First-principles data

Formula & Space group & Theory & g(EF) [per eV per atom] \\
\hline
YSc₃Ir₂ & Pmc2₁, #26 & r²SCAN & 0.99 \\